Simulation summary

Formula, Symmetry, System, Theory, Remark, Isotropic ²⁹Si hyperfine coupling a [MHz], Axial ²⁹Si hyperfine coupling b (A∥ = a + 2b) [MHz]
4H-silicon carbide, P6₃mc, "vanadium-for-silicon substitution complexed with a native carbon interstitial, 4H polytype, charge 0, spin 1/2, on the quasi-cubic site of Si, about Cs symmetry, nucleus: Si with 4 C at 1.85 to 1.89 Å, 3.33 Å from the atom with the most spin, mean of 2 alike", DD-PBE0 on HSE06 geometries, the isotropic part lacks core polarization, -74.2, -7.97